DFT results

At the DFT-PBE level, K2ReF6 (space group Fm-3m) shows a largest atom-resolved magnetic moment of 1.44 μ_B, a μ_0M_s of 0.00 T and a lowest energy among non-FM spin configurations, referenced to FM of -1 meV per magnetic atom.
According to DFT-r2SCAN, ThMnCoGe2 (space group P4/nmm, no. 129) has a largest atom-resolved magnetic moment of 3.74 μ_B, a μ_0M_s of 0.00 T, a magnitude of the spin polarisation P at the Fermi energy of 0.0 % and a lowest energy among non-FM spin configurations, referenced to FM of -92.3 meV per magnetic atom.
At the DFT-r2SCAN level, Li4NpO5 (space group I4/m, no. 87) shows a largest atom-resolved magnetic moment of 0.97 μ_B, a μ_0M_s of 0.00 T and a lowest energy among non-FM spin configurations, referenced to FM of -4 meV per magnetic atom.
At the DFT-r2SCAN level, MgVO(PO4) (space group C2/c, no. 15) shows a largest atom-resolved magnetic moment of 1.52 μ_B, a μ_0M_s of 0.00 T and a lowest energy among non-FM spin configurations, referenced to FM of -2 meV per magnetic atom.
According to DFT-PBE, CrNi6As (space group Fm-3m) has a largest atom-resolved magnetic moment of 2.31 μ_B, a μ_0M_s of 0.34 T, a magnitude of the spin polarisation P at the Fermi energy of 46 % and a lowest energy among non-FM spin configurations, referenced to FM of 95 meV per magnetic atom.
According to r2SCAN+U, MnRe2O8 (space group P-3m1, no. 164) has a largest atom-resolved magnetic moment of 4.21 μ_B, a μ_0M_s of 0.00 T and a lowest energy among non-FM spin configurations, referenced to FM of -3 meV per magnetic atom.
At the r2SCAN+U level, CsFeMo2O8 (space group P-3m1, no. 164) (remark: the magnetic order is undecided) shows a largest atom-resolved magnetic moment of 3.97 μ_B, a μ_0M_s of 0.00 T and a lowest energy among non-FM spin configurations, referenced to FM of 0.0 meV per magnetic atom.
At the r2SCAN+U level, Mn(BF4)F (space group P-1, no. 2) shows a largest atom-resolved magnetic moment of 4.24 μ_B, a μ_0M_s of 0.00 T and a lowest energy among non-FM spin configurations, referenced to FM of -4.2 meV per magnetic atom.